Within HSE06, TiHfTaSe6 [P3m1] is found to have a computed band gap of 0.0 eV.